Ba3NiO4 [R-3c], +2.4% uniaxial strain along [11-20]
functional: HSE06 hybrid DFT
lowest optical phonon at the zone centre (negative if imaginary): -1075 cm⁻¹